{"formula": "Re–Ir pair (neutral atoms, isolated)", "case": "lowest-energy electronic solution found, vs. two non-interacting atoms", "xc": "scalar-relativistic Hartree-Fock", "remark": "not checked against measurements; lacks spin-orbit coupling, which matters here", "V(r = 1.1 Å) [eV]": 180.5, "V(r = 1.2 Å) [eV]": 110.9, "V(r = 1.3 Å) [eV]": 68.36, "V(r = 1.4 Å) [eV]": 42.19, "V(r = 1.5 Å) [eV]": 26.11, "V(r = 1.6 Å) [eV]": 16.41}
{"formula": "Os–Hg pair (neutral atoms, isolated)", "case": "lowest-energy electronic solution found, vs. two non-interacting atoms", "xc": "scalar-relativistic LDA", "remark": "not checked against measurements; lacks spin-orbit coupling, which matters here", "V(r = 2 Å) [eV]": 2.959, "V(r = 2.2 Å) [eV]": 0.430, "V(r = 2.4 Å) [eV]": -0.522, "V(r = 2.6 Å) [eV]": -0.786}